Computed values

We ran r²SCAN on r²SCAN+rVV10 geometries on a C atom (in C5O5W; bonded to O and W, and to 3 Ru of the surface; one of 2 alike) of reacted W(CO)6 (split into C5O5W (on Ru) and CO (on Ru)) on Ru(0001) slab with an ordered (2×2) overlayer of O adatoms in threefold hcp positions (¼ monolayer) (areal coverage of 0.99 per square nanometer) (remark: other products may be lower) and found that its initial-state Bader charge of C (no core hole) is 0.45 e, its Bader charge on C in the core-hole state, including the charge of the hole is -0.23 e and its Bader electron gain ΔN of the adsorbate in response to core ionization (overestimates the transferred charge) is 1.08.
We ran r²SCAN on the complex formed by Si-site Ti and N-site C in β-trisilicon tetranitride (charge -1, on the N site with 3 Si at 1.73 to 1.74 Å, atom: C with 2 Si at 1.75 Å and 1 Ti at 1.86 Å, part of the defect) and found that its ground-state partial charge on carbon from Bader analysis is -2.31 e.
We ran r²SCAN on r²SCAN+rVV10 geometries on a C atom (bonded to 3 H and C; one of 4 alike) of intact adsorbed SiH3(NiPr2) on adsorbate-free Cu(111) (areal coverage of 1.14 per square nanometer) (remark: at best metastable, as a reacted form is lower) and found that its initial-state Bader charge of C (no core hole) is 0.02 e and its peak-to-peak variation of the initial-state carbon 1s shift among like atoms is 0.14 eV.
When a C atom (in C6H6N; bonded to N and 2 C) of the adsorbed product of the step OH* + aniline → NHPh* + H2O on hydroxylated wurtzite ZnO(0001) surface with 5.6 OH per nm² in bridge sites (areal coverage of 0.92 per square nanometer) is calculated with r²SCAN on r²SCAN+rVV10 geometries (remark: the slab has an unscreened polarization field; the product may have lower forms), the initial-state Bader charge of C (no core hole) is 0.50 e, the Bader charge on C in the core-hole state, including the charge of the hole is -0.79 e and the Bader electron gain ΔN of the adsorbate in response to core ionization (overestimates the transferred charge) is 0.17.
We ran r²SCAN on r²SCAN+rVV10 geometries on a surface C atom (bonded to 3 H, and to C of the adsorbate; 1.2 Å below the adsorbate-free surface's top heavy atom) beside reacted CF3COOH (turned into C3H4F3O2 (with CH3 from the slab, on Si)) on α-cristobalite SiO2(101) surface with 2.4 OSi(CH3)3 and 2.4 OH groups per nm² (areal coverage of 0.61 per square nanometer) (remark: one of several forms of this termination; other products may be lower) and found that its initial-state Bader charge of C (no core hole) is 0.00 e and its Bader charge on C in the core-hole state, including the charge of the hole is -1.09 e.
When C replacing As at the coherent twin interface with (111) twin plane in indium monoarsenide (#216) (ortho-twin, in the -1 charge state) is calculated with r²SCAN, the Bader charge of C at the site nearest the fault plane is -1.36 e, the shortest interatomic distance from C at the site adjacent to the fault plane (closest site) is 2.235 Å, the Bader charge of C far from the fault is -1.35 e and the distance between C and its closest neighboring atom, far from the fault is 2.236 Å.
When a C atom (bonded to 3 H and Pt; one of 2 alike) of intact adsorbed Pt(MeCp)Me3 on pristine (001) facet of C54-type TiSi2 (areal coverage of 0.64 per square nanometer) is calculated with r²SCAN on r²SCAN+rVV10 geometries (remark: the thin slab distorts; the surface is metastable, as it has a lower form; partly dissociated, with a bond stretched by over 18%; at best metastable, as a reacted form is lower), the initial-state Bader charge of C (no core hole) is -0.15 e, the Bader charge on C in the core-hole state, including the charge of the hole is -1.08 e, the Bader electron gain ΔN of the adsorbate in response to core ionization (overestimates the transferred charge) is 0.87 and the peak-to-peak variation of the initial-state carbon 1s shift among like atoms is 0.07 eV.
We ran r²SCAN on r²SCAN+rVV10 geometries on a C atom (bonded to O and Co, and to 3 Mo of the surface; one of 2 alike) of intact adsorbed CoCp(CO)2 on adsorbate-free Mo(110) (areal coverage of 0.89 per square nanometer) and found that its initial-state Bader charge of C (no core hole) is -0.10 e, its Bader charge on C in the core-hole state, including the charge of the hole is -0.66 e and its Bader electron gain ΔN of the adsorbate in response to core ionization (overestimates the transferred charge) is 1.08.
When a C atom (bonded to O and 2 C) of intact adsorbed acetylacetone (enol) on Ir(111), with a quarter layer of O in fcc hollows (2×2) (coverage 0.98 per nm²) is calculated with r²SCAN on r²SCAN+rVV10 geometries (remark: a bond of the surface opens), the initial-state Bader charge of C (no core hole) is 0.89 e, the Bader charge on C in the core-hole state, including the charge of the hole is -0.23 e and the Bader electron gain ΔN of the adsorbate in response to core ionization (overestimates the transferred charge) is 0.83.
We ran r²SCAN on C-site F in 4H-carborundum (4H polytype, charge -1, on the C site with 4 Si at 1.88 to 1.90 Å, atom: C with 4 Si at 1.85 to 1.89 Å, 2.6 Å from the defect) and found that its ground-state partial charge on carbon from Bader analysis is -2.79 e and its Δq_Bader(C) relative to the pristine bulk is -0.06 e.
When a C atom (in C2H3O2; bonded to 2 O and C) of reacted acetic acid (split into C2H3O2 (on Al) and H (on O)) on clean (0001) face of Al2O3 in the alpha phase (areal coverage of 0.73 per square nanometer) is calculated with r²SCAN on r²SCAN+rVV10 geometries (remark: other products may be lower), the initial-state Bader charge of C (no core hole) is 1.66 e.
When a C atom (bonded to 3 H and C; one of 2 alike) of intact adsorbed AlMe2(OiPr) on bare NiAl(110) (coverage 1.08 per nm²) is calculated with r²SCAN on r²SCAN+rVV10 geometries, the initial-state Bader charge of C (no core hole) is 0.04 e, the Bader charge on C in the core-hole state, including the charge of the hole is -1.11 e, the Bader electron gain ΔN of the adsorbate in response to core ionization (overestimates the transferred charge) is 0.33 and the peak-to-peak variation of the initial-state carbon 1s shift among like atoms is 0.14 eV.